Computed values

tetragonal CuAl3P2Te2 (space group P-4m2, No. 115) / MACE-MPA-0 (machine-learned potential) / volume 24 Å³ per atom
tetragonal FePt3 (space group I4/mmm, No. 139), (001) in-plane biaxial strain of +1.5% / EAM (force field) / energy relative to the unstrained cell 4.292 meV/atom / mean in-plane stress, positive in tension 3.202 GPa
Pt5Mn (space group P4/mmm) / r²SCAN+SOC (remark: not the ground state) / density of states within about 0.2 eV of the Fermi level 1.042 states/eV per atom / largest spin moment on one atom 3.979 μB / largest orbital moment on one atom, in size 0.026 μB
Ca3WO6 (space group Fm-3m) / mBJ (remark: doubtful) / mean electron mass 1.17 electron masses
tetragonal MnCu4Zn5 (space group P4/mmm, No. 123) / PBEsol / volume 12 Å³ per atom
trigonal CoCu3Al6 (space group P3m1, No. 156), -1.5% [1-100] uniaxial strain, lateral dimensions fixed / r2SCAN / density of states within about 0.2 eV of the Fermi level 0.173 states/eV per atom / energy relative to the unstrained cell 2.581 meV/atom / uniaxial stress, positive in tension -3.839 GPa
triclinic Zr2Mo3WO16 (space group P1, No. 1), (001) in-plane biaxial strain of -0.5% / PET-OMAD-S (machine-learned potential) / volume 13 Å³ per atom
PdPt4Ni3 (space group I4/mmm) / PET-OMat-S (machine-learned potential) / lowest optical phonon at the zone centre (negative if imaginary) 74.08 cm⁻¹
tetragonal Fe5Pt3 (space group I-4m2, No. 119), P = 6 GPa / PBEsol / net moment 1.8 μB per atom
minrecordite CaZnC2O6 / GW (G0W0@PBEsol) / calculated smallest direct gap 7.913 eV
tetragonal MnFe2PtPd2 (space group P4mm, No. 99), in the MnFe2PtNi2 lattice / PBEsol / net moment 0.0 μB per atom
orthorhombic LiAuSe (space group Cmcm, No. 63) / LDA (remark: doubtful: it relaxed to a cell whose proportions differ from the given one's by over 8%) / energy of formation -0.5 eV per atom